Computed values

With SOGGA, we obtain for K₂Mg₂O₇Si₂ (101̄0) (P3̄1m, #162) (4.4 Å film) an ionization potential of 3.97 eV.

With hybrid DFT (HSE06), we obtain for S₄TiV (I4₁md, #109) (remark: doubtful: it includes the strain energy of another functional's geometry) a formation energy of -1.00 eV/atom.

With DFT (r2SCAN), we obtain for Sn substituting for Ga in InGa2Al2P5 (I-4m2) (1 in 6) a computed widest gap near the Fermi level of 1.510 eV and a computed gap between filled and empty levels of 0.000 eV.

Calculations on the (111) surface of Rh6Al2B (Fm-3m) (9.0 Å film) with optB88-vdW yield a work function of 5.18 eV.

Calculations on Cd₂MgSe₄Zn (P3m1, #156) with vdW-DF3-opt1 yield a hole mass (harmonic mean over directions) of 0.255 m_e.

With hybrid DFT (HSE06), we obtain for LaPS (Pnma, #62) a computed band gap of 0.77 eV.

With DFT (r2SCAN), we obtain for GeRu₅Sc₆ (Immm, #71) a computed band gap of 0.00 eV.

Calculations on a film with its surfaces parallel to the (001) planes of Co₂Mn₃ (about 9 Å thick ({11-21} on the underlying hexagonal axes), with Ir for the outermost Co) with BEEF-vdW (remark: doubtful) yield a magnetic moment of 0.81 μB/atom.